PBE predicts that PbSi5Ge6 in P3m1 has a volume of 24 Å^3/atom.
PET-MAD-S 1.6 (machine-learned potential) gives stannite CuZn2InS4 in I-42m a volume of 20 Å^3/atom.